Q: What does r²SCAN give for Cd on Al's site in CuAl2 (I4/mcm)?
A: The Bader charge of Cd is -0.14 e, the magnetic moment of Cd is 0 μB, the relaxation volume is 6.0 Å³, the shortest Cd-Cu distance is 2.66 Å and the shortest Cd-Al distance is 2.79 Å.

Task: estimate the r²SCAN result for Cd on the Ti site (CdTi) in titanium disilicide (Fddd, #70).
Answer: Bader charge of Cd 0.13 e, magnetic moment of Cd 0 μB, shortest Cd-Si distance 2.69 Å and shortest Cd-Ti distance 3.20 Å

Q: What does r2SCAN+rVV10 give for one Cd atom on free-standing monolayer 1T-ZrS2 with two S vacancies, one in each face and as close as they can be (where it lands)?
A: The Bader charge of Cd is 0.07 e and the shortest Cd-Zr distance is 3.15 Å.

Q: What does r²SCAN give for (10-10) cleavage with Cd replacing Al atoms at the fracture plane in aluminum nitride (P6<sub>3</sub>mc, #186) (wurtzite (B4), planar density of Cd: 1.62 at./nm² (1 per 4 planar primitive cells), electrically neutral cell, cut through the 1.79 Å interlayer gap, termination: Al and N on both sides, Cd on the relaxed post-cleavage surface)?
A: The Bader charge of Cd is 0.97 e, the shortest Cd-N distance is 2.18 Å, the height of Cd above the outermost host atom is 0.17 Å and the magnetic moment of Cd is 0.00 μB.

Task: estimate the r²SCAN result for the vacancy–F complex (VCd–FTe) in cubic cadmium telluride (charge state -1).
Answer: Bader charge of Cd (mean over 2 atoms 2.9 Å from the defect's centre) 0.81 e, Bader charge of Te (one atom 3.7 Å from the defect's centre) -0.53 e, Bader charge of Te (mean over 2 atoms 3.9 Å from the defect's centre) -0.52 e, Bader charge of Cd (one atom 3.9 Å from the defect's centre) 0.59 e, Bader charge of Te (mean over 4 atoms 4.5 Å from the defect's centre) -0.60 e and Bader charge of Cd (mean over 2 atoms 4.9 Å from the defect's centre) 0.58 e

Q: What does r2SCAN+rVV10 give for lone Cd adatom on a suspended h-BN sheet, one layer thick, with a tetravacancy of one N and its three neighbours, its 6 edge atoms replaced by O (at its adsorption site)?
A: The Bader charge of Cd is 0.05 e, the Hirshfeld moment of Cd is 0.00 μB, the net spin moment is 0.0 μB, the shortest Cd-O distance is 3.39 Å and the shortest Cd-B distance is 3.68 Å.